{"compound": "gaseous TeOBr2", "system": "name: dibromooxotellurium", "method": "ωB97X-D3(BJ)", "zero point energy (ZPE) [eV]": 0.121}
{"compound": "tetragonal NbAl3(001) surface", "space_group": "I4/mmm", "system": "outer planes as cut: AlNb/Al2/AlNb/Al2 at depths of 0.0/2.2/4.3/6.5 Å, axes: 3.8 × 3.8 × 8.6 Å", "method": "RPBE//rev-vdW-DF2", "remark": "not checked against measurements", "γ_surf (at mid-range chemical potentials) [J/m2]": 2.1}
{"compound": "HCl/a-InGaZnO4 (coverage 6.0 nm⁻², clean starting surface)", "system": "removal of one surface atom as H2O(g), surface unit cell of 1.16 nm²", "method": "HSE06//r²SCAN+rVV10", "remark": "not checked against measurements; a rebuilt layer, which a real surface needn't reach; an upper bound; one patch of a glass that a learned potential made", "lowest removal energy found among the sites, with any ligands supplied by the surface [eV]": 0.76}
{"compound": "aqueous conversion of [Fe(C2H8N2)(OH)(H2O)3]²⁺ (octahedral, sextet, ligand bound by 2 amine N) to [Fe(C2H9N2)(OH)2(H2O)3]²⁺ (octahedral, sextet, ligand bound by 1 amine N, protonated at amine N)", "system": "balanced by liquid water; ligand, in any protonation state: ethylenediamine", "method": "PBE0-D3(BJ)/SMD//B3LYP-D4 with no outer waters", "remark": "not checked against measurements", "standard Gibbs free energy change at 25 °C [kJ mol⁻¹]": 18.8}